| compound | space group | case | theory | remark | result |
|---|---|---|---|---|---|
| anti-CdI2-type dititanium monoxide | - | Ag_Ti, 1 in every 18 substituted | PET-OMAD-S (machine-learned potential) | - | substitution energy 2.32 eV |
| Ag3GaTe4 | #121 | - | r2SCAN meta-GGA | - | lattice constant a 6.237 Å; lattice constant c 12.67 Å |
| Fe3Mn2Ni2Pd3(110) | #99 | slab thickness = 5.7 Å | SevenNet-0 (machine-learned potential) | not the ground state | surface energy 1.37 J/m2 |
| BaCu2Sb2Se6 | #2 | - | DFT (PBEsol) | - | formation energy -0.45 eV/atom |
| La2OS2 | #36 | - | DFT (PBEsol) | - | elastic Debye temperature 308.1 K |
| Ir2MgZn6 | #166 | - | DFT (PBEsol) | - | lowest optical phonon at the zone centre (negative if imaginary) 27.70 cm⁻¹ |
| AuRbS2 | #127 | - | r2SCAN+SOC | - | volume 26.8 Å³/atom |
| Ni3AgCu2Sn2 | P-4m2 | neutral Cu-on-Sn antisite, 32-atom cell, from the pure elements | r2SCAN+rVV10 | - | formation energy 0.58 eV |
| phi-AgIn2 | - | Ni_In, 1 in every 16 substituted | DFT-LDA | doubtful: it includes the strain energy of another functional's geometry | substitution energy 0.87 eV |
| Al3As8Ga5 | #115 | Bi_As (next to 1 Al and 3 Ga), 1 in every 32 substituted | DFT (PBEsol) | - | computed widest gap near the Fermi level 0.750 eV; computed gap between filled and empty levels 0.750 eV |
| MnFe2Ni | P3m1 | (11-20) surface, 6.1 Å film | HSE06 hybrid DFT | doubtful: the cells may differ in a second way, such as a distortion that only some of them made, so their differences needn't come from the stated change | work function 3.51 eV |
| AsNaRb2 | #194 | - | MACE-MPA-0 (machine-learned potential) | - | volume 37.3 Å³/atom |
| LaMnIn5 | P4/mmm | - | HSE06 hybrid DFT | - | density of states within about 0.4 eV of the Fermi level 0.404 states/eV per atom; spin polarisation near the Fermi level -8.74 %; largest spin moment on one atom 4.129 μB |
| GeMnSe4 | #10 | 2D form, 2-layer slab | HSE06 hybrid DFT | - | density of states within about 0.2 eV of the Fermi level 0.101 states/eV per atom; spin polarisation near the Fermi level 44.83 %; largest spin moment on one atom 3.580 μB |
| FeK3O9Ta2 | #164 | V_K× (site 2 of 2), calculated in a cell of 30 atoms | DFT (PBEsol) | - | density of states within about 0.4 eV of the Fermi level 0.286 states/eV per atom; spin polarisation near the Fermi level -47.83 %; net spin moment of the cell 6.999 μB; largest spin moment on one atom 2.101 μB |
| Ru3CuAl2 | P-3m1 | (11-20) surface, 6.3 Å film | HISS | doubtful: it includes the strain energy of another functional's geometry | surface energy 2.42 J/m2 |